formula & symmetry & system & method & remark & result & expt. \\
\hline
thortveitite-type In2Ge2O7 & C2/m & (110) surface, 16.0 Å film & DFT (PBE) & - & valence band maximum below the vacuum level 7.36 eV & - \\
hexagonal Y$_2$O$_2$S(11$\bar{2}$0) surface & - & 3.8 Å film & DFT-LDA & doubtful: it includes the strain energy of another functional's geometry & γ$_{surf}$ 1.31 J m⁻² & - \\
Li$_8$SnWO$_8$ & P$\bar{1}$ & - & DFT (PBE) & - & average volume per atom 11.1 Å³/atom & - \\
Ta$_2$O$_5$ & Cmmm & Ta-site Ti (Ti$_{Ta}$), 1 in 8 & DFT (PBE) & doubtful & total magnetic moment per cell 0.000 μ_B; highest spin magnetic moment among all atomic sites 0.000 μ_B & - \\
YSc$_3$InN$_5$ & I4mm & - & r2SCAN meta-GGA & - & lowest q = 0 optical phonon frequency ν$_{opt}$ (minus sign if imaginary) 103.5 cm^-1 & - \\
alpha-SnO & - & freestanding sheet, 2 layers & revPBE+D3(BJ) & - & calculated E$_g$ (direct) 2.275 eV & bulk SnO (P4/nmm): smallest direct gap = 2.5 eV \\
cubic perovskite SrTiO$_3$ & - & Sr-site Ba (Ba$_{Sr}$), 1 in 8 & DFT (PBE) & doubtful: it includes the strain energy of another functional's geometry & substitution energy E$_{sub}$ 0.29 eV & - \\
LaScNb$_2$O$_8$ & I$\bar{4}$ & - & DFT (PBEsol) & - & average volume per atom 12.2 Å³/atom & - \\